Computed values

compound  space group  functional  mean atomic volume [A^3/atom]
RaSrSe2  R-3m  r2SCAN+SOC  35.2